Calculated properties

1. half-Heusler HfPdSn: r²SCAN cohesive energy 5.36 eV per atom
2. triclinic K2Mn(SO4)2·2H2O [P-1]: r2SCAN+rVV10 cohesive energy 4.28 eV per atom